First-principles data

the transition state of the gas-phase protolysis Pt(CH2CHCH2)2 + CH3CH2OH → Pt(CH2CHCH2)(CH3CH2O) + CH3CHCH2, singlet path by ωB97X-D3(BJ) => length of the forming H–C bond 1.34 Å, MBO of the forming H–C bond 0.57
amorphous indium gallium zinc oxide with an atomic ratio of In:Ga:Zn = 2:1:3, metal atom (of those within 4 Å) whose 1s level changes most at interstitial H (charge +1) by LAK ΔSCF on r²SCAN geometries (remark: not checked against measurements; a learned potential made the glass; without the cell's charged background, about 0.2 eV higher per unit of positive charge; some sites include a lasting rearrangement of the glass) => average Ga 2p binding energy shift for 4 sites occupied by Ga, with respect to the Ga average in the defect-free film 0.15 eV, lower end of the range of Ga 2p binding-energy shifts ΔEb at 4 Ga sites (zero at the Ga mean of the film without defects) -0.16 eV, Ga 2p core-level binding energy shift relative to the Ga average in the defect-free film (maximum over 4 sites where the atom is Ga) 0.35 eV, average In 3d binding energy shift for 12 sites occupied by In, with respect to the In average in the defect-free film 0.21 eV, lower end of the range of In 3d binding-energy shifts ΔEb at 12 In sites (zero at the In mean of the film without defects) -0.53 eV, In 3d core-level binding energy shift relative to the In average in the defect-free film (maximum over 12 sites where the atom is In) 0.68 eV
hydroxylated monoclinic ZrO2(-111), with 4.5 bridging OH per nm², C atom (bonded to O and Co; one of 6 alike) of intact adsorbed dicobalt hexacarbonyl tert-butylacetylene, coverage 0.75 per nm² by HSE06 ΔSCF on r²SCAN+rVV10 geometries (remark: its lab check passed, but had no case like this; at best metastable, as a reacted form is lower; less sure, as electrons probably drifted into a level that the hole pulls down) => C 1s core ionization energy (relative to the vacuum level of the surface with no adsorbate, calibrated using one experimental peak) 292.95 eV
ZrSiO4 (I4_1/amd, no. 141), O monovacancy next to Y substituting for Zr, charge 0, spin 1/2, about Cs symmetry, nucleus: Y with 7 O at 2.17 to 2.37 Å, part of the defect, 3.7 Å from the atom with the most spin by DD-PBE0 on HSE06 geometries (remark: this charge is never the stable one; the isotropic part lacks core polarization) => isotropic HFCC of ⁸⁹Y -9.64 MHz, ⁸⁹Y dipolar hyperfine coupling constant T (A∥ = A_iso + 2T) -2.20 MHz
SF6 on an unpassivated Si0.5Ge0.5(100) film surface, buckled dimers, primitive (2×2) reconstruction, not dissociated, surface concentration 0.82E14 cm-2 by r²SCAN+rVV10 (remark: one random arrangement of the alloy; at best metastable, as a reacted form is lower in r2SCAN+rVV10) => E_def(surface) 0.00 eV, ΔE_def of the adsorbate 0.00 eV, adsorbate-slab interaction energy, excluding deformation energies -0.27 eV, nonlocal dispersion component of E_ads -0.20 eV
free-standing rutile (P42/mnm) GeO2(110) slab with 4 cation layers, 2×1 (36 Å²), 1×[O ⟶ 2 F] on each face by r²SCAN+rVV10 (remark: not checked against measurements) => surface energy per unit area (mean of both faces, relative to the crystal and free HF and H2O at 0 K) 0.66 J m⁻², energy referenced to the bulk rutile-type (P42/mnm) phase and free HF and H2O molecules at 0 K 183.7 meV per cation, E(products) − E(reactants) per O replaced by 2 F when the clean slab reacts with HF and liberates H2O -1.710 eV, size of the vacuum-level shift from one face to the other 0.00 eV, IP − IP_bare (each from the bulk valence band edge and averaged over both faces) 0.58 eV
N-doped Pca2₁ HfO2 with N substituting on 3.12% of the anion sublattice and compensating O vacancies on 1.56% of O sites, (111) film at +2% biaxial strain, Hf32O61N2 cell, lowest unconstrained path found for polarization reversal in 32 formula units by HSE06 on r²SCAN+rVV10 geometries => theoretical VBM–CBM gap (at the transition state) 5.18 eV
2H-MoTe2 (P63/mmc), Be on Mo's site by HSE06 => shortest Be–Te separation, defect charge -2 2.52 Å, distance of the Be atom from the lattice site, charge -2 1.31 Å
rutile SnO2 (P42/mnm), Bi on Sn's site, charge 0, spin 1/2, about D2h symmetry, nucleus: Sn with 6 O at 2.04 to 2.08 Å, 3.78 Å from the atom with the most spin, mean of 4 alike by HSE06 (remark: the isotropic part lacks core polarization) => A(¹¹⁹Sn) principal value (smallest in magnitude) -156 MHz, principal ¹¹⁹Sn hyperfine coupling constant of intermediate magnitude -157 MHz, largest-magnitude principal value of the ¹¹⁹Sn hyperfine tensor -166 MHz
excess nitrogen atom in a-Ti35Al15N50, mean of the supercells, without zero-point correction by RPBE on rescaled r²SCAN geometries (remark: not checked against measurements; an unconverged hop may be higher; exchange with the host's own atoms wasn't searched, and may be easier; for H in metallic glasses such barriers are mostly above the measured ones; a learned potential made the glass) => overall activation barrier per atom for permeation from N2 in the gas phase 1.64 eV, activation energy for diffusion 3.14 eV
aqueous conversion of [Ga(C6H12NO4)(H2O)2]²⁺ (octahedral, singlet, ligand bound by 2 alcohol OH, 1 amine N and 1 carboxyl O, protonated at coordinated alcohol O ×2) to [Ga(C6H12NO4)(H2O)3]²⁺ (octahedral, singlet, ligand bound by 1 alcohol OH, 1 amine N and 1 carboxyl O, protonated at alcohol O and coordinated alcohol O), balanced by liquid water; ligand, in any protonation state: bicinate by r²SCAN-D4/SMD//B3LYP-D4 with no outer waters (remark: not checked against measurements) => standard Gibbs free energy change at 25 °C 3.2 kJ/mol
4H-SiC (P6_3mc, no. 186), B substituting for Si next to Al substituting for Si, lowest-energy structure taken separately for each charge by HSE06 (remark: the pair may not be bound; its two charges lie on unlike sites or axes; not checked against measurements) => (-1/-2) charge transition level above the VBM at -1.5% hydrostatic volume change 0.965 eV, (-1/-2) charge transition level above the VBM at +1.5% hydrostatic volume change 1.069 eV, (-1/-2) charge transition level above the VBM at +2% biaxial strain in the (001) plane 1.125 eV, Fermi level above EV at which the stable charge state changes between -1 and -2, for the lowest-energy defect orientation at -1% strain under uniaxial stress along [100] 0.940 eV, Fermi level above EV at which the stable charge state changes between -1 and -2, for the lowest-energy defect orientation at +1% strain under uniaxial stress along [100] 1.032 eV